SrCa2O3 (space group #71) / HSE06 with spin-orbit coupling where it matters, at 300 K / m*_DOS,e (HSE06) 1.10 m_0
Pm-3m VRh3(111) on Pnnm RuAs2(010) / r2SCAN+rVV10 with HSE06 band edges (remark: this method failed a lab check: a barrier's change between two metals on one substrate) / Schottky barrier height for electrons 0.0663 eV / Schottky barrier height for holes 0.932 eV
Cmc21 K2Se3(110) on P-3m1 AgScSe2(10-10) / r2SCAN+rVV10 / work of separation 0.522 J/m^2 / closest atomic contact across the interface 2.80 Å / interface dipole -1.96 eV
P63/mmc YCuO2(11-22) covered by Imma Zn2SnO4(001) [spinel (100)] / r2SCAN+rVV10 / work of separation 1.59 J/m^2 / closest atomic contact across the interface 1.97 Å / interface dipole 1.04 eV
P212121 BaSiO3(001) on top of C2/m Ca3V2O8(100) / r2SCAN+rVV10 with HSE06 band edges / valence-band offset (BaSiO3 minus Ca3V2O8) 0.846 eV / conduction-band offset (BaSiO3 minus Ca3V2O8) 2.30 eV
P4/mmm MnGa(001) on I4mm Pb2ZrTiO6(100) [perovskite (110)] / r2SCAN+rVV10 / closest atomic contact across the interface 1.91 Å
AlSb–a-ZrO2 interface / r²SCAN (remark: a learned potential made the glass) / vacuum work function of the separated metal slab 4.22 eV / unrelaxed work of separation 1.53 J/m^2
Fm-3m Pt(100) on Pm-3m KMgF3(100) / r2SCAN+rVV10 (remark: this method failed a lab check: work of separation) / work of separation 0.651 J/m^2
Zr2IrZn (space group #11) / r²SCAN / r²SCAN adhesion energy per unit area on ruthenium (0001) 3.63 J/m^2 / r2SCAN interface energy with Ru(0001) 0.67 J/m^2 / wetting ratio with the ruthenium (0001) surface calculated using the r²SCAN meta-GGA 0.645
calcium oxalate (CaC2O4) (space group #53) / HSE06 / computed minimum direct energy gap 4.97 eV
P212121 Ag2GeO3(010) covered by P63/mmc Ru(0001) / r2SCAN+rVV10 / closest atomic contact across the interface 2.05 Å / interface dipole 0.108 eV
MnNi3Ge2 (space group P63/mmc), (10-13) surface / r²SCAN / specific surface energy 1.38 J/m^2
bilayer with ZrS2 on top of MoTeSe / r2SCAN+rVV10 with HSE06 band edges (remark: this method failed a lab check: barrier for holes) / valence-band offset (MoTeSe minus ZrS2) 1.13 eV
anti-K2NiF4-type Ca4As2O / r2SCAN+rVV10 / cell volume per atom 22.3 Å^3/atom
LaAl0.75Sc0.25O3–Ba0.5Sr0.5TiO3 heterointerface, strained to SrTiO3 (001) / a dielectric-dependent hybrid with spin–orbit coupling / valence-band offset (LaAl0.75Sc0.25O3 minus Ba0.5Sr0.5TiO3) -0.278 eV / computed band gap of LaAl0.75Sc0.25O3 6.11 eV / computed band gap of Ba0.5Sr0.5TiO3 3.30 eV
Y3ZrN4 (space group Cmmm) / r²SCAN / ρ 6.21 g/cm3 / energy relative to competing phases 6 meV atom⁻¹ / atomisation energy per atom 6.62 eV/atom / N(EF) 0.15 per eV per atom